DFT results

CdNiCa₂ (No. 63) by DFT-r2SCAN => cell volume per atom 24.4 Å³/atom
Ba2CoCrO6 (Fm-3m) by r2SCAN+U => cell volume per atom 12.4 Å³/atom
Be₂NaK₃F₈ (No. 164) by DFT-r2SCAN => cell volume per atom 13.7 Å³/atom
CaKBN₂ (No. 107) by DFT-r2SCAN => cell volume per atom 15.7 Å³/atom